- Sn2SiGeSe4S4, freestanding sheet: LDA (remark: doubtful: it includes the strain energy of another functional's geometry) energy of mixing from Sn2SiGeSe8 and Sn2SiGeS8 as such sheets -1.919 meV/atom
- Sn2SiGeSe2S6, sheet: PBEsol+D3(BJ) energy of mixing from Sn2SiGeSe8 and Sn2SiGeS8 as such sheets 0.662 meV/atom